Simulation summary

At the DFT (PBEsol) level, a P-for-Se substitution (6-fold site) in Ge<sub>2</sub>Se<sub>3</sub> (R-3m) (site fraction 1/21) shows a DOS within ~0.4 eV of E<sub>F</sub> of 0.417 states/eV per atom.

According to r2SCAN+SOC, a Cd-for-Al substitution (12-fold site) in YRhAl<sub>5</sub> (P4/mmm) (Cd doping level: 2.5%) (remark: doubtful: the k-mesh, or the interpolation on it, may be too coarse) has a DOS within ~0.4 eV of E<sub>F</sub> of 0.242 states/eV per atom.

According to DFT (r2SCAN), a C-for-S substitution (4-fold site) in Nb<sub>3</sub>S<sub>4</sub> (P6<sub>3</sub>/m) (C doping level: 12.5%) has a DOS within ~0.4 eV of E<sub>F</sub> of 0.389 states/eV per atom.

At the DFT (r2SCAN) level, a Zr-for-Ca substitution in CaFePN (P4/nmm) (site fraction 1/8) shows a DOS within ~0.4 eV of E<sub>F</sub> of 0.410 states/eV per atom.

At the LAK level, a Re-for-Mn substitution in L21 Co<sub>2</sub>MnGa (Re doping level: 25%) shows a DOS within ~0.4 eV of E<sub>F</sub> of 0.767 states/eV per atom, a near-E<sub>F</sub> spin polarization of -23.55 %, a total spin magnetic moment of the cell of 18.92 μB and a maximum spin magnetic moment on a single atom of 3.438 μB.

At the hybrid DFT (HSE06) level, a neutral In-on-Sr antisite defect in Sr<sub>2</sub>Pt<sub>4</sub>Zn<sub>3</sub>In (P-4m2) (calculated in a cell of 30 atoms) shows a DOS within ~0.4 eV of E<sub>F</sub> of 0.287 states/eV per atom.

At the r2SCAN-L level, a Mn-for-vanadium substitution (site 1 of 3) in V<sub>3</sub>Cr<sub>4</sub> (R3m) (site fraction 1/12) shows a DOS within ~0.4 eV of E<sub>F</sub> of 0.771 states/eV per atom.

According to WC, CrNi<sub>5</sub>Cu<sub>2</sub> (I4/mmm) has a DOS within ~0.4 eV of E<sub>F</sub> of 1.217 states/eV per atom, a near-E<sub>F</sub> spin polarization of 20.58 % and a maximum spin magnetic moment on a single atom of 1.387 μB.

At the rVV10 level, Ti<sub>4</sub>MoNi (P4/mmm) shows a DOS within ~0.4 eV of E<sub>F</sub> of 1.402 states/eV per atom.

According to DFT (r2SCAN), RhCoNiAl3 (P3m1) has a DOS within ~0.4 eV of E<sub>F</sub> of 0.298 states/eV per atom, a near-E<sub>F</sub> spin polarization of 30.61 % and a maximum spin magnetic moment on a single atom of 1.086 μB.

At the rSCAN level, V<sub>4</sub>C<sub>3</sub>Si (P6<sub>3</sub>/mmc) shows a DOS within ~0.4 eV of E<sub>F</sub> of 0.610 states/eV per atom.

According to DFT (r2SCAN), a neutral missing W atom in WFeIr<sub>2</sub> (P4/mmm) (calculated in a cell of 32 atoms) has a DOS within ~0.4 eV of E<sub>F</sub> of 0.667 states/eV per atom, a near-E<sub>F</sub> spin polarization of -6.63 %, a total spin magnetic moment of the cell of 17.34 μB and a maximum spin magnetic moment on a single atom of 2.780 μB.